First-principles data

r²SCAN+D4 gives BiHg$_{3}$Br$_{3}$ [P31m] a formation enthalpy of -0.42 eV atom⁻¹. r²SCAN+rVV10 gives MoNTe [P4/nmm] a formation enthalpy of -0.19 eV atom⁻¹. DFT-r2SCAN predicts that KLuF4 [P4/mmm] has a formation enthalpy of -3.94 eV atom⁻¹. DFT-r2SCAN gives RaCdSnTe$_{4}$ [I$\bar{4}$] a formation enthalpy of -0.82 eV atom⁻¹. DFT-r2SCAN gives PtTiF$_{6}$ [R$\bar{3}$] a formation enthalpy of -2.62 eV atom⁻¹. DFT-r2SCAN gives Li7Si2NO10 [Cm] a formation enthalpy of -2.16 eV atom⁻¹. DFT-r2SCAN gives LaYIr2Sn [P42/mnm] (no spin) a formation enthalpy of -0.74 eV atom⁻¹. DFT-r2SCAN gives Pd$_{4}$Au$_{3}$Zn$_{3}$Sn$_{2}$ [P$\bar{3}$m1] (spin-paired calculation) a formation enthalpy of -0.34 eV atom⁻¹. DFT-r2SCAN gives CrSe [P4/nmm] a formation enthalpy of -0.55 eV atom⁻¹. HSEsol predicts that Rb$_{2}$AgAuBr$_{6}$ [C2/m] has a formation enthalpy of -0.97 eV atom⁻¹. DFT-r2SCAN predicts that Sr$_{3}$N$_{2}$ [P$\bar{3}$m1] has a formation enthalpy of -0.59 eV atom⁻¹. When Sr3N2 (phase not stated) is measured, the formation enthalpy is -92 kcal/mol, or -0.798 eV/atom (298 K). DFT-r2SCAN predicts that La$_{2}$MnSiN$_{4}$ [P222$_{1}$] has a formation enthalpy of -1.14 eV atom⁻¹.